* surface Al(C2H5)3 splitting into Al(C2H5)2 and C2H5, all adsorbed, on Al/Co-terminated CoAl(110) precovered with 4.4 Cl per nm², in-plane cell area 0.91 nm²: RPBE//rev-vdW-DF2 (remark: the saddle has no imaginary mode on a rigid slab; the layer rearranges into a higher form than its reference, and a lower one may exist) energy of the transition state relative to the gas-phase reactant 1.14 eV
* free-standing HfO2 slab (parent phase: tetragonal P42/nmc, orientation: (001), cation layers: 6), indexed with a = 3.6 Å, b = 3.6 Å, c = 5.2 Å, coverage of 1 HCl per 25 Å² on each surface: r2SCAN+rVV10 (remark: not checked against measurements; the film left that phase as it relaxed, and what it became depends on the search; sensitive to the arrangement of H) magnitude of the difference between its faces' vacuum levels 0.00 eV
* gas-phase reaction SiF4 + H2O2 → SiF3OOH + HF: ωB97X-D3(BJ) activation entropy at 298 K and 1 bar (from separated reactants, singlet path) -146.8 J/(mol K), zero-point contribution to the activation enthalpy (from separated reactants, singlet path) -3.9 kJ/mol
* dissociation of Si2Cl6* into SiCl2SiCl3* and Cl* on the Si-terminated (112) surface of tetragonal MoSi2 precovered with 6.5 Cl atoms/nm², in-plane cell area 1.24 nm²: r2SCAN+rVV10//rev-vdW-DF2 (remark: the same calculation in rev-vdW-DF2 missed its lab check on clean surfaces' barriers; the saddle has no imaginary mode on a rigid slab; the surface itself rearranges; the layer rearranges into a higher form than its reference, and a lower one may exist; may include a further rebuilding of the surface; the barrier may be too low, as DFT didn't follow the whole path) energy of the transition state relative to the gas-phase reactant 1.21 eV
* Ru(0001)-(2×2) with 0.25 ML of O in hcp sites, Nb atom (bonded to 5 Cl, and to O of the surface) of intact adsorbed NbCl5, surface coverage 0.99 nm⁻²: RPBE ΔSCF on r2SCAN+rVV10 geometries (remark: not checked against measurements; less sure for a transition metal in a compound) core-level Nb 3d5/2 binding-energy shift (relative to Nb bonded to 5 Cl in gaseous NbCl5, after adding the adsorbate-free surface's work function) -4.40 eV
* α-cristobalite SiO2(101) with 4.9 single silanols per nm², reaction Sn-O-H* + Ti(OMe)4 → Sn-O-Ti(OMe)3* + MeOH (next cycle's ligand exchange; following O-H* + SnCl4 → O-SnCl3* + HCl and then O-SnCl3* + H2O → O-SnCl2(OH)* + HCl and then O-SnCl2(OH)* + H2O → O-SnCl(OH)2* + HCl and then O-SnCl(OH)2* + H2O → O-Sn(OH)3* + HCl; the grafted Sn is bonded to one O and one OH of the surface), 1.63 nm² cell: transition-state theory on RPBE//r2SCAN+rVV10 (remark: r2SCAN+rVV10 missed its lab check on barriers; a lower path may exist; other bonds change too; the starting surface has a lower form) log10 of the rate constant of crossing the barrier in s⁻¹ (from the adsorbed state, 100 °C) 3.0, log10 of the rate constant of crossing the barrier in s⁻¹ (from the adsorbed state, 200 °C) 5.0, log10 of the rate constant of crossing the barrier in s⁻¹ (from the adsorbed state, 300 °C) 6.3, log10 of the rate constant of crossing the barrier in s⁻¹ (from the adsorbed state, 400 °C) 7.2
* polar o-HfO2 with 6.25% of the cations replaced by Sn, (111) film, equibiaxial strain +2%, one SQS realization (Hf30Sn2O64), lowest unconstrained path found for polarization switching in 32 f.u.: r2SCAN+rVV10 volume per cation site (at the transition state) 33.60 Å³, theoretical band gap (at the transition state) 4.28 eV
* InGaZnO4:La (R3m, 11.1% substitution on the Zn site, [La] = 1.4×10²¹ cm⁻³), crystalline, Ga and Zn in distinct layers, ordered neutral dopants, lattice constants fixed at pristine r2SCAN values, SOC neglected: TASK on r2SCAN geometries (remark: the same calculation in HSE06 missed its lab check) rise of the absorption edge (undoped host with as many electrons in rigid bands) 1.265 eV, optical effective mass (undoped host with as many electrons in rigid bands) 0.476 m_e, unscreened plasma energy (undoped host with as many electrons in rigid bands) 1.99 eV
* Ir(CH2CHCH2)(CO)3* → Ir(CH2CHCH2)(CO)2* + CO* on Ir(211) with 7.7 CO/nm² preadsorbed, in-plane cell area 1.82 nm²: RPBE//rev-vdW-DF2 energy of the transition state relative to the gas-phase reactant 1.13 eV
* aqueous Ti-O scission with Cl⁻ as the etching species (Ti(OH)3-OTi(OH)3 cluster for TiO2), 3 additional explicit H₂O, etchant at 1 mol L⁻¹, path starting with binding of the new group at the metal center: LC-ωPBE-D3(BJ)/SMD//B3LYP-D4 (remark: this method missed its lab check; includes the metal's uptake of water; the metal may hold too few waters; forms with a further bridge, which can be much lower, were left out) Gibbs energy of the first transition state relative to the separated reactants (Ti-Cl forms, 25 °C) 45.9 kJ/mol, Gibbs energy of the intermediate relative to the separated reactants (with the bond whole and a new group other than water on the metal, 25 °C) 20.9 kJ/mol, Gibbs energy of the second transition state relative to the separated reactants (Ti-O breaks, 25 °C) 36.8 kJ/mol
* gaseous SiH(OH), name: hydrido(hydroxo)silicon: binary-encounter-Bethe (BEB) theory on G0W0 levels//ωB97X-D3(BJ) (remark: not checked against measurements) total electron-impact ionization cross section at 10 eV 0.183 Å², total electron-impact ionization cross section at 12 eV 0.621 Å², total electron-impact ionization cross section at 15 eV 1.33 Å², total electron-impact ionization cross section at 20 eV 2.69 Å², total electron-impact ionization cross section at 30 eV 4.46 Å², total electron-impact ionization cross section at 50 eV 5.73 Å²
* a free-standing (110) film of 4 cation layers cut from α-PbO2-type (Pbcn) GeO2, indexed on a 4.3 × 5.3 × 4.8 Å cell, with 2 H2O taken up on each face per 33 Å² cell: r2SCAN+rVV10 (remark: the same calculation in HSE06 missed its lab check; sensitive to the arrangement of H; the k-mesh can miss a band edge) ionisation energy (from the bulk band edge, mean of both faces) 7.76 eV
* Mo substituting for one Si atom at a depth of 5.3 Å in Si-terminated ZrSi2(021), setting with b > a > c, off-site relaxation of Mo: rev-vdW-DF2 distance from Mo to the nearest Zr 2.86 Å
* gaseous Si(iBu)F2, name: difluoro(isobutyl)silicon: binary-encounter-Bethe (BEB) theory on G0W0 levels//ωB97X-D3(BJ) (remark: not checked against measurements) total electron-impact ionization cross section at 70 eV 16.0 Å², total electron-impact ionization cross section at 100 eV 15.9 Å², total electron-impact ionization cross section at 200 eV 13.1 Å², total electron-impact ionization cross section at 500 eV 7.87 Å², total electron-impact ionization cross section at 1000 eV 4.82 Å²
* the aqueous cleavage of the In-N bond of In(NH2)2(NH3)-NHIn(NH2)2(NH3) (a cluster model of InN) by water, 3 further explicit waters, in pure water, hydrolysis: ωB97M-V/C-PCM//B3LYP-D4 (remark: this method missed its lab check; the metal has fewer neighbors than in many solids, so may react far more easily than its film; the metal may hold too few waters; ωB97M-V's barriers on metals are below measured ones; forms with a further bridge, which can be much lower, were left out) Gibbs energy barrier at 25 °C (largest rise from the reactants or any minimum reached first) 40.1 kJ/mol, log10 of the Eyring rate per bond in s⁻¹ (25 °C, in pure water) 5.8
* diamond cubic silicon [Fd-3m], I on a lattice site (I(Si)), q = +2, S = 1/2, n_def = 1 × 10²⁰ cm⁻³, no scattering by free electrons or holes: HSE06 (partly with r2SCAN force constants) + T-matrix and Boltzmann transport (remark: the same calculation in r2SCAN missed its lab check on dopants that give free carriers; leaves out scattering by the defect's spin or reorientation; from a small supercell, whose images affect the defect strongly) lattice thermal conductivity at 200 K 77.1 W/(m K), lattice thermal conductivity at 400 K 47.4 W/(m K), lattice thermal conductivity at 600 K 35.3 W/(m K)
* NH3 adsorbed on Rh(111) with a precoverage of 3.0 PF3 nm⁻², in-plane cell area 1.01 nm²: rev-vdW-DF2 (remark: this method missed its lab check on clean surfaces) adsorption energy (negative if bound) -1.27 eV, change in adsorption energy from the clean surface (positive if weaker) -0.14 eV
* dissociation of adsorbed Mo(C6H6) into adsorbed Mo and adsorbed C6H6 on the Mo(321) surface at an initial oxygen coverage of 16.2 atoms/nm², in-plane cell area 1.11 nm²: optB88-vdW//rev-vdW-DF2 (remark: the same calculation in rev-vdW-DF2 missed its lab check on clean surfaces' barriers; an adsorbed state may be short-lived; the surface itself rearranges; the layer rearranges into a higher form than its reference, and a lower one may exist; a lower path may have been missed; only an estimate, as no saddle converged; the top lies below the separated reactants or products) activation barrier from the adsorbed reactant 1.64 eV
* divanadium nitride [P-31m], substitutional Rh on the N site (Rh(N)), lowest of the nonequivalent sites, elemental-reference or zero-vacancy-energy bounds for the rich limits, equilibrium with other compounds disregarded: RPBE on r2SCAN geometries (remark: not checked against measurements) solution energy (V-rich, Rh from bulk Rh) 2.88 eV, solution energy (N-rich, Rh from bulk Rh) 5.43 eV
* the gas-phase protolysis TiCl2F2 + HF → TiClF3 + HCl: transition-state theory with Eckart tunneling on ωB97M-V//ωB97X-D3(BJ) (remark: this method missed its lab check on rates) log10 of the reaction probability per collision (100 °C, high-pressure limit) -7.4, log10 of the reaction probability per collision (200 °C, high-pressure limit) -6.7, log10 of the reaction probability per collision (300 °C, high-pressure limit) -6.2, log10 of the reaction probability per collision (400 °C, high-pressure limit) -5.9
* a-InGaO (In:Ga = 2:1), O atom (bonded to 2 In and 1 Ga; 3.13 Å from the defect) at an O vacancy (charge +2; the missing O was bonded to 3 Ga; nearest metals Ga at 2.2 Å, Ga at 2.5 Å, Ga at 2.6 Å, Ga at 2.8 Å and Ga at 3.1 Å): LAK on r2SCAN geometries (remark: such values missed their lab check; a learned potential made the glass; the structure isn't a minimum in HSE06) quadrupole coupling C_Q of ¹⁷O 3.23 MHz
* AlP (F-43m) with C replacing 3.12% of the P atoms (7.6×10²⁰ cm⁻³), non-SOC calculation, ordered array of neutral impurities, host at its undoped r2SCAN lattice constants: TASK on r2SCAN geometries (remark: not checked against measurements) Fermi level below the valence band edge (undoped host with as many holes in jellium) 0.132 eV
* c-boron nitride, C–O defect pair (C(B)–O(N)), charge +1, spin 1/2, about C3v symmetry, nucleus: B with 1 O at 1.53 Å and 3 N at 1.53 to 1.55 Å, 2.91 Å from the atom with the most spin, mean of 3 alike: HSE (remark: in a test radical the isotropic part was over 25% off the all-electron value) isotropic ¹¹B hyperfine coupling a -1.25 MHz, axial ¹¹B hyperfine coupling b (A∥ = a + 2b) 1.07 MHz
* a-Ga2O3, Ga atom (neighbours O at 1.82, 1.97, 2.06 and 2.09 Å; H at 1.57 Å; nearest metal Ga at 3.12 Å; 1.57 Å from the defect) at an O vacancy holding one H (charge -1; as H on metal; the missing O was bonded to 3 Ga; nearest metals Ga at 1.4 Å, Ga at 1.7 Å, Ga at 2.1 Å, Ga at 3.1 Å and Ga at 3.5 Å): r2SCAN ΔSCF (remark: not checked against measurements; a learned potential made the glass; metals trap two of the electrons; without the cell's charged background, about 0.2 eV higher per unit of positive charge) core-level Ga 2p binding-energy shift (relative to its element's mean in the defect-free film) -0.63 eV